{"formula": "half-Heusler InLiGe", "case": "(110) surface", "xc": "PET-MAD, on structures that it relaxed and DFT didn't", "remark": "on (110), nearest to Ge and Li", "H2O dissociation barrier from the adsorbed state, with energies and relaxed structures from a machine-learned interatomic potential [eV]": 0.63, "energy of the H2O dissociation transition state, optimised and evaluated with a machine-learned interatomic potential [eV]": -0.18, "MLIP energy of adjacent coadsorbed H2O fragments (MLIP-relaxed structures) [eV]": -1.28}